Relaxed structures from a DFT study of a regular Hf-O bond near the interface of orthorhombic HfO2(100) on amorphous SiO2

They can include metastable forms and reference structures, such as a clean host or a free molecule. Learned potentials proposed many of the starting structures, and made any amorphous part.

A reaction's end (H2Hf50O174Si37), relaxed in r2SCAN:
263
Lattice="11.2608 0 0 0.0512 11.2991 0 0 0 25.829" pbc="T T T"
O 9.634 7.987 0.005
O 11.151 10.235 0.027
O 6.694 1.087 0.135
O 2.864 6.024 0.173
O 4.926 7.647 0.217
O 9.26 1.914 0.301
O 0.329 6.771 0.33
O 7.227 8.85 0.269
O 4.844 4.147 0.421
O 2.437 10.924 0.386
Hf 2.396 1.848 0.945
Hf 9.065 4.123 0.949
Hf 1.08 4.962 0.951
Hf 3.536 9.3 1.085
Hf 11.242 8.588 1.184
Hf 6.796 10.698 1.248
Hf 4.61 5.88 1.291
Hf 10.417 0.62 1.432
Hf 5.867 2.797 1.351
Hf 8.189 7.388 1.402
O 8.748 10.707 1.742
O 4.216 1.596 1.781
O 10.858 3.687 1.836
O 6.55 6.185 1.869
O 1.843 8.424 1.888
O 0.943 1.093 2.448
O 7.665 3.323 2.414
O 2.01 3.398 2.429
O 5.313 10.053 2.393
O 8.855 5.59 2.569
O 4.145 7.88 2.64
O 9.888 7.905 2.551
O 6.458 1.017 2.713
O 3.213 5.568 2.665
O 10.989 10.196 2.668
O 0.716 6.103 2.946
O 5.285 3.988 3.034
O 7.475 8.623 2.997
O 3.012 10.669 3.021
O 9.759 1.618 3.116
Hf 4.59 0.514 3.598
Hf 0.257 2.842 3.607
Hf 7.027 5.098 3.637
Hf 2.41 7.299 3.609
Hf 9.232 9.662 3.706
Hf 7.91 1.811 4.009
Hf 3.411 4.057 4.013
Hf 10.261 6.28 4.009
Hf 5.626 8.557 3.955
Hf 1.254 10.837 3.972
O 3.466 1.956 4.452
O 10.286 4.215 4.512
O 5.787 6.492 4.471
O 1.232 8.745 4.495
O 8.049 11.052 4.515
O 0.494 1.286 5.017
O 7.258 3.557 5.048
O 9.517 8.077 5.043
O 5.031 10.315 5.01
O 2.722 5.805 5.113
O 1.657 3.536 5.21
O 8.423 5.806 5.194
O 3.91 8.049 5.234
O 10.661 10.34 5.244
O 6.132 1.294 5.29
O 4.636 4.243 5.721
O 0.153 6.503 5.728
O 6.901 8.784 5.684
O 2.437 11.039 5.719
O 9.106 2.014 5.757
Hf 2.281 1.793 6.264
Hf 9.057 4.071 6.277
Hf 4.541 6.322 6.262
Hf 0.059 8.599 6.253
Hf 6.81 10.854 6.261
Hf 10.31 0.627 6.596
Hf 5.825 2.865 6.645
Hf 1.345 5.11 6.648
Hf 8.073 7.396 6.578
Hf 3.623 9.636 6.597
O 6.386 6.191 7.098
O 1.898 8.505 7.12
O 8.629 10.771 7.14
O 4.098 1.722 7.171
O 10.883 3.942 7.158
O 0.821 1.126 7.587
O 9.853 7.923 7.625
O 5.381 10.195 7.633
O 7.6 3.418 7.699
O 3.135 5.63 7.68
O 8.739 5.655 7.813
O 4.251 7.931 7.83
O 10.986 10.168 7.8
O 6.488 1.147 7.924
O 1.973 3.368 7.907
O 0.752 6.223 8.346
O 7.487 8.51 8.326
O 9.726 1.72 8.422
O 5.228 3.922 8.417
O 3.052 10.762 8.365
Hf 4.712 0.634 8.928
Hf 0.172 2.866 8.929
Hf 6.914 5.188 8.887
Hf 2.485 7.395 8.859
Hf 9.172 9.699 8.853
Hf 1.204 10.787 9.133
Hf 10.154 6.396 9.165
Hf 7.885 1.904 9.319
Hf 3.402 4.019 9.325
Hf 5.664 8.656 9.264
O 1.19 8.727 9.637
O 5.654 6.555 9.663
O 10.257 4.315 9.814
O 8.165 11.19 9.886
O 3.488 1.938 9.953
O 0.601 1.216 10.107
O 2.704 5.807 10.236
O 9.548 8.139 10.214
O 5.107 10.416 10.224
O 10.64 10.349 10.338
O 7.261 3.692 10.386
O 8.365 5.947 10.373
O 3.85 8.155 10.503
O 6.122 1.444 10.57
O 1.578 3.525 10.597
O 6.93 8.884 10.94
O 4.615 4.273 11.036
O 11.245 6.536 11.004
O 9.078 2.169 11.145
O 2.235 10.808 11.103
Hf 4.436 6.372 11.414
Hf 0.119 8.634 11.414
Hf 2.161 1.55 11.49
Hf 8.997 4.249 11.473
Hf 6.693 10.903 11.604
Hf 9.965 0.404 11.68
Hf 1.22 5.25 11.829
Hf 8.201 7.536 11.822
Hf 5.887 3.031 12.073
O 6.353 6.324 12.135
O 1.81 8.199 12.274
Hf 3.338 9.465 12.268
O 10.804 3.962 12.503
O 8.446 10.901 12.483
O 0.292 1.469 12.627
O 3.003 5.781 12.803
O 3.492 1.006 12.91
O 9.874 8.15 12.866
O 10.987 10.283 12.919
O 8.76 5.784 12.954
O 5.17 10.336 13.038
O 6.113 1.238 13.08
O 4.596 7.712 13.135
O 1.913 3.269 13.221
O 7.445 3.791 13.19
Si 0.298 2.869 13.412
Si 6.077 7.193 13.547
O 7.272 8.231 13.53
O 4.556 3.403 13.569
Si 4.802 0.497 13.733
O 0.797 5.824 13.759
H 8.603 1.207 14.005
Si 10.327 9.247 13.996
Si 7.799 5.135 14.115
O 2.722 9.844 14.142
H 8.867 1.873 14.201
Si 2.28 6.097 14.295
Si 3.172 3.49 14.353
O 6.46 5.977 14.598
O 0.331 8.688 14.817
O 11.087 2.721 14.902
Si 1.907 8.898 15.149
O 9.2 9.607 15.103
O 2.893 4.862 15.151
O 2.565 7.413 15.16
O 4.775 0.665 15.361
O 2.857 2.323 15.439
O 8.697 4.967 15.446
O 0.433 0.301 15.966
Si 11.094 1.773 16.211
Si 4.107 1.814 16.327
O 9.507 7.346 16.402
O 5.051 3.145 16.489
O 9.541 1.567 16.621
Si 9.214 8.938 16.596
Si 9.404 5.76 16.684
O 1.845 9.499 16.673
O 10.798 5.001 17.025
Si 0.618 10.449 17.127
O 0.601 2.627 17.348
O 7.497 3.09 17.254
O 7.79 9.147 17.396
O 10.461 9.659 17.369
Si 6.033 3.586 17.696
O 3.686 1.385 17.84
Si 8.683 2.185 17.836
Si 11.069 3.816 18.113
O 6.083 5.161 18.102
O 8.621 5.575 18.07
O 0.961 11.263 18.486
O 8.004 0.98 18.658
O 9.708 3.115 18.694
Si 7.075 8.913 18.863
O 5.563 2.758 19.002
Si 7.324 5.809 18.964
O 5.462 9.07 19.155
Si 4.257 1.858 19.305
O 0.688 4.344 19.329
O 7.295 7.378 19.265
O 1.295 6.915 19.683
Si 8.427 0.1 19.94
O 7.805 9.937 19.88
Si 0.344 10.942 19.945
O 10.009 0 19.981
O 4.723 0.555 20.115
O 0.518 9.362 20.111
O 3.294 2.674 20.347
O 7.468 5.064 20.385
Si 1.178 5.449 20.363
O 3.079 8.769 20.396
Si 1.554 8.245 20.576
Si 4.691 8.803 20.582
O 2.643 5.112 20.921
O 0.996 0.484 21.113
O 5.091 4.354 21.168
O 7.983 0.889 21.253
O 5.175 7.44 21.318
Si 3.579 3.907 21.401
O 0.185 5.527 21.645
Si 4.697 0.196 21.698
Si 6.588 4.626 21.663
O 5.091 9.928 21.684
O 1.108 7.929 22.107
O 7.243 3.278 22.242
O 3.268 0.444 22.347
Si 7.245 1.683 22.409
Si 1.697 0.683 22.537
O 5.745 1.099 22.533
O 6.492 5.778 22.803
Si 0.458 6.614 22.821
Si 5.45 7.022 22.863
O 3.401 3.67 23.002
O 1.404 2.159 23.134
O 4.072 6.685 23.626
O 1.234 10.901 23.643
O 10.353 6.771 23.663
O 6.159 8.22 23.722
O 8.095 1.414 23.765
O 1.605 6.182 23.859
Si 2.53 2.861 24.111
Si 2.812 6.951 24.645
O 3.321 1.743 24.948
O 2.636 8.481 25.139
Si 10.136 6.438 25.25
Si 5.856 8.682 25.223
Si 1.138 11.077 25.23
Si 7.896 1.931 25.255
O 1.881 3.587 25.472
O 10.629 4.786 25.5
O 7.402 3.431 25.61
O 5.183 10.107 25.605
O 0.58 1.246 25.752
O 8.589 5.894 25.795

A reaction's end (H2Hf50O174Si37), relaxed in r2SCAN:
263
Lattice="11.2608 0 0 0.0512 11.2991 0 0 0 25.829" pbc="T T T"
O 11.156 10.222 0.013
O 6.7 1.075 0.124
O 2.855 6.021 0.15
O 4.911 7.649 0.206
O 9.267 1.905 0.299
O 0.325 6.76 0.314
O 7.22 8.842 0.266
O 4.844 4.139 0.405
O 2.439 10.923 0.39
Hf 2.396 1.836 0.942
Hf 9.068 4.11 0.94
Hf 1.077 4.957 0.952
Hf 3.534 9.304 1.101
Hf 11.247 8.575 1.169
Hf 6.801 10.691 1.245
Hf 5.866 2.788 1.335
Hf 4.604 5.875 1.269
Hf 10.423 0.604 1.421
Hf 8.188 7.376 1.393
O 8.753 10.692 1.732
O 4.219 1.583 1.771
O 10.861 3.678 1.827
O 6.543 6.176 1.855
O 1.842 8.411 1.89
O 0.949 1.077 2.436
O 7.666 3.308 2.397
O 2.011 3.382 2.427
O 5.321 10.037 2.392
O 9.894 7.89 2.538
O 3.211 5.552 2.644
O 8.851 5.579 2.559
O 4.146 7.865 2.637
O 6.46 1.004 2.702
O 10.996 10.18 2.655
O 0.718 6.089 2.933
O 5.287 3.972 3.021
O 7.481 8.605 2.992
O 3.021 10.651 3.005
O 9.766 1.606 3.098
Hf 4.599 0.5 3.592
Hf 0.261 2.827 3.597
Hf 7.026 5.083 3.624
Hf 2.413 7.281 3.603
Hf 9.241 9.643 3.695
Hf 5.633 8.539 3.949
Hf 7.918 1.797 3.991
Hf 3.415 4.042 3.999
Hf 10.263 6.264 4
Hf 1.262 10.818 3.962
O 3.477 1.943 4.442
O 10.292 4.203 4.492
O 5.792 6.476 4.461
O 1.246 8.729 4.492
O 8.057 11.035 4.503
O 0.505 1.266 4.998
O 7.261 3.539 5.023
O 9.523 8.057 5.033
O 5.039 10.298 5.002
O 2.729 5.787 5.101
O 1.665 3.518 5.203
O 8.428 5.786 5.187
O 3.916 8.033 5.23
O 10.671 10.313 5.225
O 6.139 1.276 5.28
O 9.121 2 5.718
O 4.643 4.228 5.706
O 0.166 6.488 5.714
O 6.908 8.769 5.672
O 2.455 11.023 5.703
Hf 0.069 8.579 6.244
Hf 6.82 10.835 6.25
Hf 2.291 1.777 6.256
Hf 9.067 4.048 6.259
Hf 4.545 6.305 6.254
Hf 10.322 0.609 6.57
Hf 5.827 2.85 6.626
Hf 1.354 5.091 6.644
Hf 8.079 7.378 6.568
Hf 3.637 9.622 6.59
O 10.897 3.928 7.129
O 6.386 6.181 7.087
O 1.909 8.509 7.124
O 8.633 10.755 7.137
O 4.104 1.708 7.168
O 0.837 1.095 7.56
O 9.859 7.905 7.614
O 5.394 10.178 7.627
O 7.603 3.397 7.656
O 3.144 5.617 7.674
O 8.736 5.642 7.812
O 4.269 7.915 7.827
O 10.99 10.145 7.781
O 6.492 1.124 7.92
O 1.978 3.352 7.918
O 9.74 1.707 8.327
O 0.764 6.227 8.327
O 7.493 8.496 8.309
O 5.23 3.919 8.393
O 3.076 10.749 8.362
Hf 9.18 9.673 8.841
Hf 4.725 0.618 8.924
Hf 0.163 2.837 8.912
Hf 6.912 5.175 8.869
Hf 2.5 7.382 8.85
Hf 10.169 6.377 9.15
Hf 1.219 10.749 9.111
Hf 7.915 1.887 9.28
Hf 3.423 3.998 9.338
Hf 5.678 8.657 9.263
O 1.193 8.693 9.642
O 10.304 4.337 9.743
O 5.704 6.567 9.697
O 8.227 11.178 9.915
O 3.532 1.93 9.973
O 0.64 1.187 10.069
O 2.718 5.79 10.236
O 9.535 8.109 10.219
O 5.146 10.42 10.227
O 7.291 3.668 10.29
O 10.664 10.307 10.313
O 8.372 5.915 10.395
O 3.856 8.155 10.491
O 6.186 1.443 10.608
O 1.602 3.501 10.608
O 9.295 2.172 10.902
O 6.995 8.895 10.913
O 4.684 4.293 11.025
O 11.248 6.507 10.997
O 2.243 10.795 11.078
Hf 9.02 4.193 11.417
Hf 4.436 6.38 11.419
Hf 0.101 8.595 11.408
Hf 2.165 1.529 11.472
Hf 9.967 0.396 11.612
Hf 6.711 10.912 11.643
Hf 1.235 5.234 11.817
Hf 8.168 7.482 11.805
Hf 5.971 3.045 12.096
O 6.303 6.349 12.244
O 1.797 8.201 12.278
Hf 3.314 9.48 12.297
H 7.842 3.113 12.484
O 10.807 3.964 12.458
O 0.267 1.439 12.602
O 8.427 11.162 12.555
O 3.012 5.793 12.809
O 9.843 8.01 12.893
O 10.886 10.189 12.881
O 3.413 0.944 12.951
O 8.501 5.512 13.036
O 6.056 1.279 13.098
O 4.554 7.805 13.12
O 5.166 10.363 13.056
O 1.866 3.253 13.231
Si 0.257 2.85 13.369
O 7.256 8.376 13.423
O 4.47 3.358 13.524
Si 6.045 7.363 13.569
Si 4.763 0.517 13.746
O 0.792 5.822 13.741
Si 10.277 9.158 13.994
O 6.844 3.867 14.21
O 2.681 9.844 14.165
Si 3.121 3.482 14.342
Si 2.267 6.103 14.292
Si 7.659 5.29 14.419
O 10.979 2.726 14.838
H 6.107 3.716 14.828
O 6.444 6.353 14.793
O 0.298 8.662 14.823
O 2.877 4.862 15.142
O 9.155 9.525 15.105
O 2.54 7.412 15.175
Si 1.868 8.893 15.166
O 4.769 0.699 15.378
O 2.85 2.351 15.476
O 8.677 5.235 15.651
O 0.467 0.352 15.924
Si 11.066 1.799 16.156
Si 4.113 1.851 16.343
O 5.094 3.18 16.498
O 9.524 1.558 16.579
O 9.619 7.461 16.681
Si 9.205 9.026 16.66
O 1.793 9.512 16.684
Si 9.478 5.879 16.893
O 10.854 5.058 17.11
Si 0.616 10.532 17.116
O 0.598 2.661 17.269
O 7.526 3.112 17.27
O 7.763 9.224 17.428
O 10.413 9.851 17.368
Si 6.074 3.611 17.736
Si 8.703 2.173 17.82
O 3.709 1.431 17.858
Si 11.101 3.805 18.124
O 6.164 5.183 18.139
O 8.732 5.594 18.283
O 0.913 0.046 18.478
O 8.022 0.968 18.636
O 9.745 3.076 18.68
Si 7.053 8.953 18.89
O 5.581 2.784 19.026
Si 7.362 5.841 19.06
O 5.436 9.078 19.163
Si 4.274 1.882 19.329
O 7.301 7.42 19.284
O 0.729 4.262 19.364
O 1.252 6.874 19.657
Si 8.431 0.12 19.946
O 7.764 9.977 19.924
Si 0.351 10.948 19.922
O 0.542 9.361 20.003
O 10.061 11.277 20.001
O 4.747 0.575 20.125
O 3.302 2.692 20.36
Si 1.171 5.418 20.368
O 3.06 8.701 20.387
O 7.459 5.114 20.487
Si 1.519 8.218 20.53
Si 4.666 8.781 20.583
O 2.646 5.132 20.934
O 1.007 0.45 21.114
O 8.007 0.973 21.225
O 5.087 4.364 21.197
O 5.193 7.432 21.317
Si 3.572 3.923 21.42
O 0.173 5.5 21.644
Si 4.7 0.192 21.703
Si 6.566 4.638 21.739
O 5.033 9.914 21.685
O 1.02 7.939 22.052
O 3.277 0.487 22.343
O 7.21 3.285 22.311
Si 7.254 1.685 22.424
Si 1.701 0.681 22.536
O 5.776 1.051 22.546
Si 0.422 6.616 22.799
O 6.451 5.781 22.881
Si 5.432 7.043 22.878
O 3.383 3.681 23.016
O 1.391 2.156 23.128
O 4.037 6.732 23.612
O 10.321 6.755 23.649
O 1.258 10.89 23.638
O 6.145 8.248 23.718
O 8.119 1.393 23.764
O 1.583 6.222 23.834
Si 2.514 2.855 24.113
Si 2.784 6.973 24.641
O 3.312 1.736 24.939
Si 10.127 6.426 25.24
O 2.605 8.496 25.152
Si 5.846 8.689 25.225
Si 1.147 11.064 25.224
Si 7.906 1.917 25.251
O 1.873 3.578 25.474
O 10.627 4.777 25.491
O 7.407 3.417 25.595
O 5.177 10.113 25.614
O 0.581 1.234 25.74
O 8.584 5.88 25.788
O 9.63 7.976 25.825

A reaction's end (H2Hf50O174Si37), relaxed in HSE06:
263
Lattice="11.2608 0 0 0.0512 11.2991 0 0 0 25.829" pbc="T T T"
O 9.645 7.976 0.012
O 11.166 10.224 0.037
O 6.712 1.082 0.149
O 2.876 6.015 0.165
O 4.94 7.643 0.22
O 9.272 1.915 0.298
O 0.34 6.768 0.327
O 7.239 8.848 0.265
O 4.868 4.152 0.424
O 2.446 10.921 0.386
Hf 2.397 1.838 0.946
Hf 9.075 4.12 0.953
Hf 1.09 4.962 0.958
Hf 3.546 9.295 1.085
Hf 11.249 8.576 1.191
Hf 4.618 5.877 1.293
Hf 6.804 10.688 1.257
Hf 10.42 0.611 1.432
Hf 5.876 2.796 1.354
Hf 8.193 7.382 1.401
O 8.754 10.711 1.749
O 4.218 1.608 1.787
O 10.864 3.704 1.848
O 6.554 6.191 1.88
O 1.851 8.432 1.895
O 0.939 1.093 2.448
O 7.666 3.326 2.42
O 2.01 3.393 2.432
O 5.311 10.056 2.397
O 8.853 5.593 2.573
O 4.149 7.878 2.639
O 9.883 7.906 2.554
O 6.459 1.017 2.717
O 3.205 5.567 2.657
O 10.99 10.192 2.67
O 0.717 6.122 2.944
O 5.288 4.003 3.03
O 7.476 8.642 2.983
O 3.014 10.683 3.02
O 9.765 1.624 3.109
Hf 4.59 0.513 3.596
Hf 0.257 2.838 3.607
Hf 7.029 5.096 3.64
Hf 2.413 7.297 3.607
Hf 9.235 9.659 3.706
Hf 7.916 1.808 4.011
Hf 3.415 4.056 4.009
Hf 10.263 6.278 4.011
Hf 5.63 8.557 3.957
Hf 1.258 10.834 3.973
O 3.482 1.964 4.46
O 10.3 4.223 4.519
O 5.801 6.501 4.478
O 1.246 8.75 4.5
O 8.064 11.058 4.522
O 0.506 1.283 5.015
O 7.269 3.556 5.048
O 9.527 8.075 5.043
O 5.042 10.316 5.01
O 2.734 5.803 5.108
O 1.666 3.535 5.209
O 8.432 5.804 5.196
O 3.922 8.05 5.234
O 10.671 10.338 5.243
O 6.149 1.295 5.296
O 9.122 2.022 5.75
O 4.649 4.25 5.714
O 0.167 6.511 5.721
O 6.918 8.792 5.673
O 2.451 11.046 5.711
Hf 2.286 1.791 6.26
Hf 9.062 4.069 6.277
Hf 4.546 6.319 6.26
Hf 0.065 8.597 6.252
Hf 6.817 10.852 6.26
Hf 10.314 0.625 6.595
Hf 5.827 2.866 6.645
Hf 1.349 5.11 6.645
Hf 8.077 7.396 6.578
Hf 3.627 9.636 6.596
O 6.391 6.203 7.102
O 1.903 8.518 7.125
O 4.103 1.736 7.176
O 10.888 3.957 7.163
O 8.634 10.783 7.151
O 0.821 1.132 7.582
O 9.855 7.926 7.624
O 5.383 10.2 7.628
O 7.6 3.424 7.698
O 3.134 5.638 7.674
O 8.738 5.661 7.812
O 4.251 7.938 7.83
O 10.988 10.172 7.797
O 6.488 1.152 7.929
O 1.974 3.375 7.906
O 0.758 6.234 8.336
O 7.492 8.524 8.316
O 9.732 1.734 8.412
O 5.231 3.935 8.41
O 3.058 10.774 8.356
Hf 4.713 0.636 8.924
Hf 0.175 2.866 8.923
Hf 6.915 5.19 8.885
Hf 2.487 7.395 8.855
Hf 9.181 9.697 8.851
Hf 1.211 10.781 9.131
Hf 10.161 6.39 9.164
Hf 7.89 1.907 9.319
Hf 3.406 4.016 9.324
Hf 5.67 8.66 9.261
O 1.198 8.729 9.639
O 5.665 6.566 9.665
O 10.268 4.32 9.816
O 8.207 11.205 9.908
O 3.503 1.945 9.963
O 0.615 1.215 10.095
O 2.713 5.807 10.232
O 9.555 8.134 10.21
O 5.128 10.423 10.213
O 10.652 10.342 10.332
O 7.269 3.694 10.381
O 8.373 5.945 10.371
O 3.859 8.16 10.501
O 6.14 1.446 10.569
O 1.589 3.525 10.596
O 6.949 8.9 10.929
O 4.627 4.285 11.027
O 11.255 6.536 10.996
O 9.086 2.181 11.137
O 2.245 10.811 11.095
Hf 4.438 6.376 11.408
Hf 0.116 8.63 11.41
Hf 2.156 1.548 11.487
Hf 9 4.251 11.471
Hf 6.692 10.909 11.608
Hf 9.948 0.401 11.661
Hf 1.223 5.246 11.827
Hf 8.198 7.536 11.814
Hf 5.885 3.034 12.065
O 6.355 6.338 12.131
O 1.807 8.203 12.27
Hf 3.33 9.462 12.274
O 10.805 3.965 12.503
O 8.435 10.945 12.503
O 0.28 1.473 12.605
O 3.003 5.782 12.797
O 3.468 0.999 12.92
O 9.869 8.152 12.859
O 10.967 10.282 12.908
O 8.757 5.788 12.95
O 5.159 10.346 13.03
O 6.086 1.244 13.069
O 4.596 7.714 13.128
O 1.899 3.264 13.229
O 7.434 3.808 13.18
Si 0.287 2.862 13.406
O 4.54 3.398 13.55
Si 6.076 7.206 13.539
O 7.267 8.243 13.517
Si 4.785 0.502 13.73
O 0.804 5.82 13.751
Si 10.318 9.248 13.99
H 8.457 1.234 14.081
Si 7.79 5.148 14.107
O 2.721 9.835 14.148
H 8.704 1.882 14.349
Si 3.167 3.489 14.348
Si 2.282 6.096 14.288
O 6.456 5.993 14.588
O 0.325 8.696 14.807
O 11.055 2.691 14.885
O 2.897 4.863 15.141
Si 1.899 8.895 15.149
O 9.194 9.596 15.101
O 2.553 7.409 15.158
O 4.77 0.666 15.356
O 2.862 2.331 15.44
O 8.678 4.982 15.443
O 0.422 0.301 15.976
Si 11.076 1.768 16.21
Si 4.11 1.815 16.323
O 9.499 7.346 16.41
O 5.059 3.138 16.484
O 9.533 1.56 16.636
Si 9.209 8.935 16.596
Si 9.389 5.762 16.684
O 1.831 9.496 16.671
O 10.779 5.002 17.022
Si 0.607 10.445 17.128
O 0.586 2.638 17.331
O 7.493 3.08 17.27
O 7.787 9.147 17.397
O 10.453 9.655 17.364
Si 6.029 3.582 17.697
O 3.688 1.386 17.834
Si 8.681 2.181 17.851
Si 11.057 3.819 18.107
O 6.077 5.157 18.097
O 8.608 5.574 18.069
O 0.946 11.259 18.488
O 8.014 0.98 18.683
O 9.706 3.116 18.695
Si 7.07 8.91 18.861
O 5.549 2.763 19
Si 7.312 5.806 18.961
O 5.459 9.066 19.157
Si 4.249 1.859 19.299
O 0.676 4.343 19.323
O 7.285 7.374 19.256
O 1.289 6.902 19.677
O 7.799 9.932 19.879
Si 0.343 10.926 19.947
Si 8.43 0.087 19.955
O 10.059 11.271 19.999
O 4.712 0.559 20.112
O 0.528 9.349 20.091
O 3.288 2.672 20.339
O 7.448 5.065 20.381
Si 1.173 5.44 20.359
O 3.079 8.739 20.389
Si 1.553 8.229 20.566
Si 4.686 8.796 20.58
O 2.64 5.101 20.904
O 0.992 0.458 21.122
O 5.082 4.339 21.193
O 7.996 0.872 21.272
O 5.182 7.445 21.325
Si 3.566 3.898 21.398
O 0.193 5.52 21.649
Si 4.689 0.198 21.692
Si 6.582 4.62 21.665
O 5.067 9.929 21.677
O 1.093 7.927 22.092
O 7.244 3.27 22.229
O 3.264 0.458 22.344
Si 7.245 1.677 22.41
Si 1.692 0.669 22.543
O 5.748 1.089 22.52
O 6.494 5.775 22.799
Si 0.461 6.613 22.819
Si 5.46 7.023 22.866
O 3.361 3.658 22.993
O 1.382 2.138 23.144
O 4.086 6.688 23.631
O 10.361 6.76 23.667
O 6.168 8.218 23.725
O 1.246 10.885 23.65
O 8.086 1.418 23.771
O 1.618 6.204 23.851
Si 2.508 2.849 24.112
Si 2.827 6.951 24.647
O 3.309 1.742 24.947
O 2.657 8.476 25.148
Si 5.867 8.677 25.225
Si 1.147 11.067 25.234
Si 7.904 1.928 25.262
Si 10.148 6.432 25.255
O 1.873 3.575 25.477
O 10.636 4.787 25.511
O 7.412 3.424 25.62
O 5.198 10.099 25.616
O 0.583 1.231 25.756
O 8.602 5.889 25.803
